VPtSe₄ [P2/m, #10]
functional: LDA (VWN)
DOS within ~0.2 eV of E_F: 0.518 states/eV per atom
spin polarization ratio near the Fermi energy: 61.45 %
largest on-site spin moment: 1.174 Bohr magnetons

C40 VSi2 [P6422]
functional: DFT-PBE
DOS within ~0.2 eV of E_F: 0.576 states/eV per atom

PbTiS3 [Pm-3m]
functional: SCAN
DOS within ~0.2 eV of E_F: 0.227 states/eV per atom

Lu₃Mn₃Ga₂Si [P-6, #174]
functional: DFT-PBEsol
DOS within ~0.2 eV of E_F: 0.907 states/eV per atom
spin polarization ratio near the Fermi energy: -45.08 %
largest on-site spin moment: 2.540 Bohr magnetons

MnVSb₂Br₂ [Pm, #6], using the MnVAs₂Br₂ cell parameters
functional: MS2
DOS within ~0.2 eV of E_F: 0.420 states/eV per atom
spin polarization ratio near the Fermi energy: -12.58 %
largest on-site spin moment: 1.349 Bohr magnetons

PbB2CGe [Ima2], at 9 GPa
functional: LAK
DOS within ~0.2 eV of E_F: 0.122 states/eV per atom

Fe7Co [Cmmm]
functional: PW91
DOS within ~0.2 eV of E_F: 0.910 states/eV per atom
spin polarization ratio near the Fermi energy: 23.35 %
largest on-site spin moment: 2.467 Bohr magnetons

Sn₃Bi₂ [Pn-3m, #224]
functional: DFT-PBE
remark: doubtful: the k-mesh, or the interpolation on it, may be too coarse
DOS within ~0.2 eV of E_F: 0.361 states/eV per atom

tetragonal tungsten disilicide, -2.4% uniaxial deformation along [001]
functional: DFT (LDA)
DOS within ~0.2 eV of E_F: 0.083 states/eV per atom

AlCu [R-3m, #166]
functional: DFT-PBE
DOS within ~0.2 eV of E_F: 0.349 states/eV per atom
average electron speed at the Fermi level: 8.951 10⁵ m/s

VMoS4, sheet, on the lattice of NbMoS4
functional: DFT (LDA)
DOS within ~0.2 eV of E_F: 0.462 states/eV per atom

TaWMo₂Se₈, isolated sheet
functional: DFT (LDA)
DOS within ~0.2 eV of E_F: 0.472 states/eV per atom

Cu3Au-type Ni₃Pt
functional: DFT-r2SCAN
DOS within ~0.2 eV of E_F: 1.249 states/eV per atom
spin polarization ratio near the Fermi energy: -76.82 %
largest on-site spin moment: 0.826 Bohr magnetons

YCoS₃ [Pm-3m, #221]
functional: DFT-r2SCAN
DOS within ~0.2 eV of E_F: 0.864 states/eV per atom

LaAuIn [P-62m, #189], using the LaRhIn cell parameters
functional: DFT-r2SCAN
DOS within ~0.2 eV of E_F: 0.370 states/eV per atom

TiMoNi₃Al₃ [R3m, #160]
functional: PW91
DOS within ~0.2 eV of E_F: 0.511 states/eV per atom

corundum-type titanium sesquioxide, +0.5% uniaxial deformation along [0001]
functional: DFT (LDA)
remark: doubtful
DOS within ~0.2 eV of E_F: 0.427 states/eV per atom

Mg4ReN4 [P-43m]
functional: LAK
DOS within ~0.2 eV of E_F: 0.663 states/eV per atom
largest on-site spin moment: 0.000 Bohr magnetons

RuMo [P-6m2, #187]
functional: DFT-PBE
DOS within ~0.2 eV of E_F: 0.892 states/eV per atom
average electron speed at the Fermi level: 5.132 10⁵ m/s
directionally averaged bare plasma frequency: 7.348 eV
Drude ħω_p (ab-plane component): 7.683 eV
bare c-axis plasma frequency ω_p,c: 6.629 eV
orientationally averaged ρλ figure of merit: 5.843 10⁻¹⁶ Ω m²

LaCoO₃ (lanthanum cobalt oxide) [Imma, #74], biaxial ε_∥ = -3%, (010) plane
functional: DFT-PBE
DOS within ~0.2 eV of E_F: 0.487 states/eV per atom
spin polarization ratio near the Fermi energy: -35.12 %
largest on-site spin moment: 0.405 Bohr magnetons

Ca₂GaGe [Amm2, #38]
functional: rev-vdW-DF2
DOS within ~0.2 eV of E_F: 0.310 states/eV per atom
average electron speed at the Fermi level: 4.308 10⁵ m/s

NiSi2 [Fm-3m], -2% uniaxial strain along [001]
functional: DFT-r2SCAN
DOS within ~0.2 eV of E_F: 0.269 states/eV per atom
average electron speed at the Fermi level: 6.603 10⁵ m/s
strain energy: 1.558 meV atom⁻¹
uniaxial stress σ (positive in tension): -2.040 GPa

Ti3Ni3Ga2B [Amm2], +2% biaxial strain in the (001) plane
functional: DFT (LDA)
DOS within ~0.2 eV of E_F: 0.799 states/eV per atom

VN [Fm-3m]
functional: PW91
DOS within ~0.2 eV of E_F: 0.832 states/eV per atom
average electron speed at the Fermi level: 4.429 10⁵ m/s